Calculated properties

rutile (TiO$_{2}$), Co$_{\mathrm{Ti}}$, μ$_{tot}$(q = -1) = 4 μB, μ$_{tot}$(q = -2) = 3 μB by DFT-HSE06 (remark: the spin is unsure; depends on the cell's size; the host also self-traps holes; such barriers missed their lab check, and real ones can be far lower) => classical hole capture barrier at charge -2 from the configuration coordinate diagram 0.08 eV, non-radiative hole-capture barrier by Marcus theory, starting from charge state -2 0.08 eV
wurtzite GaN (P6$_{3}$mc, #186), Cd$_{\mathrm{Ga}}$-Mg$_{\mathrm{Ga}}$, μ$_{tot}$(q = 0) = 2 μB, μ$_{tot}$(q = -1) = 1 μB by DFT-r2SCAN (remark: from an extrapolated curve; such barriers missed their lab check, and real ones can be far lower) => classical hole capture barrier at charge -1 from the configuration coordinate diagram 0.00 eV
4H-SiC (P63mc), Mg on Si's site next to interstitial C, on the quasi-cubic site of Si, net spin 1 μB at charge +1 and 0 μB at charge 0, in a metastable form at charge 0 by DD-r2SCAN (remark: it has rearranged away from the named sites; from an extrapolated curve; such barriers missed their lab check, and real ones can be far lower) => classical hole capture barrier at charge 0 from the configuration coordinate diagram 0.09 eV
α-Al$_{2}$O$_{3}$ (R$\bar{3}$c, #167), Mg$_{\mathrm{Al}}$, μ$_{tot}$(q = 0) = 1 μB, μ$_{tot}$(q = -1) = 0 μB by DD-r2SCAN (remark: from an extrapolated curve; such barriers missed their lab check, and real ones can be far lower) => classical hole capture barrier at charge -1 from the configuration coordinate diagram 0.01 eV, non-radiative hole-capture barrier by Marcus theory, starting from charge state -1 0.00 eV